formula  symmetry  functional  volume per atom [Å³/atom]
RuIr3  #65  vdW-DF-cx  14.0